DFT results

monoclinic Ge1 Mg1 N4 Si1 Sn1 [Cm] by DFT-r2SCAN (remark: doubtful) -> hole mass (harmonic mean over directions) 0.653 m_e
tetragonal N6 Sc5 Y1 [P4/mmm] by PET-OMat-S+D3(BJ) (machine-learned potential) -> lowest optical phonon at the zone centre (negative if imaginary) 119.4 cm⁻¹
orthorhombic O6 Sn1 Sr2 Ti1 [Amm2] by DFT (LDA) -> energy of formation -3.1 eV/atom
tetragonal Ag2 Al1 Co1 [P4/mmm], at 6 GPa by rev-vdW-DF2 -> volume 14 Å³/atom
tetragonal O5 V1 W1 [I4mm], at 5 GPa by DFT-r2SCAN -> change in volume -3.404 %
monoclinic Co3 Ni5 Si8 [Pm], -2% uniaxial strain parallel to [001] by LAK -> density of states within about 0.4 eV of the Fermi level 0.278 states/eV per atom
chalcopyrite MgSiP₂, biaxial ε_∥ = +3%, (001) plane by HSE06@PBE -> calculated band gap 1.8 eV; vs lab value: unstrained MgSiP2 (chalcopyrite, I-42d): band gap 2.03 eV (298 K, pseudodirect, E perpendicular to c, photoconductivity)
orthorhombic Mo1 O9 W2 [Cmmm], biaxial ε_∥ = +2%, (010) plane by PET-MAD-S 1.6 (machine-learned potential) -> volume 15 Å³/atom